Simulation summary

1. Hf4BN2 (R-3m, rhombohedral): PBEsol D_calc 13.03 g/cm³, E_compound − E_competing phases 99 meV/atom, DOS at E_F 0.49 per eV per atom